Simulation summary

With optB88-vdW, we obtain for ZrHf3O8 (space group Cmmm) a volume of 10.8 Å³/atom.